Benchmark for Cs2LiYBr6 (Fm-3m)

Band gap: calculated: r2SCAN 4.59 eV; SCAN+rVV10 4.55 eV; GW (G0W0 from r2SCAN) 6.85 eV; r2SCAN+rVV10 4.53 eV; WC 3.93 eV; HSE06 5.28 eV; DD-r2SCANH with spin-orbit coupling 6.69 eV; PBE0 6.09 eV; LDA 3.83 eV; evGW0@PBEsol 6.73 eV; SCAN 4.59 eV; PBEsol 3.99 eV | experiment: 5.7 eV
Lattice constant a: calculated: HSE06 11.13 Å | experiment: 11.047 Å (elpasolite (cubic K2NaAlF6 type), powder X-ray diffraction)